Simulation summary

When a C atom (in C3H9Si; bonded to 3 H and Si; one of 3 alike) of the adsorbed product of the step N-H* + SiMe3(NMe2) → N-SiMe3* + HNMe2 on SiO2(101) (α-cristobalite, 4.9 NH2 nm⁻²) (θ = 0.61 nm⁻²) is calculated with HSE06 ΔSCF on r²SCAN+rVV10 geometries (remark: its lab check passed, but had no case like this; one of several forms of this termination; the surface is metastable, as it has a lower form; the product may have lower forms), the core-level C 1s binding energy (from the vacuum level of the adsorbate-free surface, calibrated to one measured line) is 288.61 eV.